First-principles data

r²SCAN+rVV10 run on amorphous Sb25Se44S31 (remark: a learned potential made the glass; this method failed its lab check; its conductivities tend to be low) finished: AF thermal conductivity at 600 K = 0.148 W/mK